## SrGa2As2O in Pmn21
r²SCANh results
calculated band gap Eg: 2.1 eV

## HgAuGaTe₂I₂ in P2₁
r²SCAN+rVV10 results
calculated band gap Eg: 1.6 eV

## Sn₃Te₂Se (100) in Pnma
r²SCAN+rVV10 results
E_vac − E_VBM: 4.5 eV

## CuVO₂ in R-3m, temperature: 300
Boltzmann equation in PET-OMat, on a structure that the potential relaxed and DFT didn't results
off-diagonal fraction κOD/κL at 300 K (phonon Boltzmann transport, MLFF): 1.15 %
proportion of heat-carrying phonon scattering due to 4-phonon interactions at 300 K (Peierls-Boltzmann equation, machine-learning force field): 17.1 %
phonon mean free path at 50% cumulative lattice thermal conductivity at 300 K (BTE, machine-learning potential): 17.5 nm
lattice thermal conductivity along the a axis at 300 K from the Boltzmann transport equation with a machine learning interatomic potential: 13.13 W/mK
MLIP-based phonon thermal conductivity in the b direction at 300 K from Boltzmann transport theory: 13.13 W/mK
κL,c(300 K) from MLIP + phonon BTE: 23.08 W/mK

## Ca₇Si₁₆O₃₉ in R3
r²SCAN results
E_form: -3.1 eV atom⁻¹

## Tl₂GaTi(AsO₄)₃ in P2₁3
Boltzmann equation in r²SCAN results
relative coherence contribution to the lattice thermal conductivity at 300 K (r2SCAN): 70 %
κL anisotropy (max/min) at 300 K from the r²SCAN phonon BTE: 1.00
smallest principal value of the lattice thermal conductivity tensor at 300 K from the Boltzmann transport equation with r²SCAN: 1.15 W/mK
mode-averaged phonon linewidth normalized by frequency at 300 K with the r2SCAN meta-GGA: 5.2 %
mean κ_lat at T = 300 K obtained by solving the phonon Boltzmann equation with r2SCAN force constants: 1.15 W/mK

## Be₂GeSiN₄ in Pc
HSE06 results
calculated smallest valence-to-conduction band separation at the same k-point: 6.11 eV
calculated Eg^SOC: 6.07 eV

## In₂BiTe in P4/mmm, spin-orbit: if heavy
Eliashberg theory (on r²SCAN's linear response, with PBEsol's spin-orbit correction) results
clean-limit coherence length (r2SCAN, with any SOC correction): 190 nm
relative spread of the superconducting gap over the Fermi surface (r2SCAN, with any SOC correction): 30 %
r2SCAN λ⟨ω²⟩ with spin-orbit correction where applied: 62 meV²

## CaPo (10-10) in P6₃/mmc
r²SCAN results
E_vac − E_VBM: 5.3 eV

## V₃W in R-3m
PBEsol results
bulk modulus K: 228 GPa

## InTaO₃ in R-3, element: O
HSE06, with a core hole and no reference results
mean O 1s BE (HSE06 with a core hole): 529.85 eV

## Na₆Cu₃ZrTi₂O₁₂ in C2/m
r²SCAN results
lowest optical phonon frequency at Γ: 103 1/cm

## Li2CdSi in F-43m
r²SCAN+rVV10 results
E_form: -0.2 eV atom⁻¹

## RbBaSr₃MgSbTe₄ (001) in P4/nmm
r²SCAN results
specific surface energy: 0.1 J/m^2

## KNaSrHgSbAs in Pmc2₁
r²SCAN+rVV10 results
E_form: -0.8 eV atom⁻¹

## YNb₃O₆ in R32
r²SCAN results
clamped-ion permittivity ε∞ computed with the r2SCAN functional: 8.24

## HfZr in P-6m2
r²SCAN, from the Fermi surface results
average plasma frequency ωp: 3.93 eV

## lambda-Ta2O5 in Pbam
r²SCANh results
remark: without LO-TO splitting
ω_max(Γ): 889 1/cm

## HgTa₂O₆ in Pbcn
r²SCAN results
calculated band gap Eg: 3.5 eV

## Hf₇Ge₂N₁₀ in P-3m1
r²SCAN results
cell volume per atom: 12 A^3/atom

## Cs2BeSnTe4 in Fddd, (001) surface
r²SCAN+rVV10 results
E_vac − E_VBM: 4.5 eV

## ScTe2 in Immm, spin-orbit: if heavy
Ziman's formula (on r²SCAN's electron-phonon coupling, with PBEsol's spin-orbit correction) results
temperature coefficient of the phonon-limited resistivity at 300 K (r2SCAN, with any spin-orbit correction): 0.351 % per K

## K₂HgSnTe₄ in I-42m
r²SCAN+rVV10 results
ρ: 5.58 g/cc
E_compound − E_competing phases: -24 meV atom⁻¹
cohesive energy per atom: 2.70 eV atom⁻¹

## Ta₂Se in P4/nmm
r²SCAN results
bulk modulus K: 65 GPa

## CaPd₂As₂ in I4/mmm
r²SCAN results
cell volume per atom: 19 A^3/atom

## Cd4BeS5 in I-4
r²SCAN, at 300 K with vibrations results
V(300 K) from r2SCAN with phonon contributions: 22.83 A^3/atom

## Cs4NiPdSbP3 in Amm2
r²SCAN results
cell volume per atom: 33 A^3/atom

## Y₂O₃ in R-3
HSE06 results
E_form: -3.7 eV atom⁻¹
expt.: Y2O3 (Ia-3): formation enthalpy -1905.3 kJ/mol, or -3.9494 eV/atom (298 K)

## alpha-SnSe in Pnma, carriers: electrons
HSE06 results
HSE06 electron effective mass along the lightest direction: 0.12 m_e
me* (HSE06, heaviest direction): 0.20 m_e
assured conduction-band density of states effective mass at the HSE06 level: 0.26 m_e
Nv*K* (electrons, HSE06): 2.2
assured Fermi surface complexity factor for electrons from HSE06: 2.2
smallest HSE06 direct gap between the first and second conduction bands near the band edge: 0.00 eV

## Ag7Co7Au6Rh6O26 in R-3, temperature: 300, grain: 50
Boltzmann equation in PET-MAD, on a structure that the potential relaxed and DFT didn't results
proportion of heat-carrying phonon scattering due to 4-phonon interactions at 300 K (Peierls-Boltzmann equation, machine-learning force field): 9.2 %
phonon mean free path at 50% cumulative lattice thermal conductivity at 300 K (BTE, machine-learning potential): 62.2 nm
lattice thermal conductivity along the a axis at 300 K from the Boltzmann transport equation with a machine learning interatomic potential: 20.28 W/mK
MLIP-based phonon thermal conductivity in the b direction at 300 K from Boltzmann transport theory: 20.28 W/mK
κL,c(300 K) from MLIP + phonon BTE: 15.63 W/mK
average lattice thermal conductivity at 300 K for a grain size of 50 nm (BTE, machine-learning potential): 8.61 W/mK

## CuMg₂AlS₄ in Pmn2₁
r²SCAN results
hydrostatic piezoelectric strain constant: 0.4 pC/N
minimum principal piezoelectric strain coefficient for a field along the polar axis: -3.6 pC/N
largest shear piezoelectric strain constant: 9.4 pC/N
k²_max (thickness-shear mode): 3.8 %
sensor FOM (clamped thin film): 6.2 GV/m

## ScNi₂CuBe₂ in Cmmm
phonons alone in r²SCAN, at 300 K results
electron mean free path λ at 300 K (r2SCAN): 9.0 nm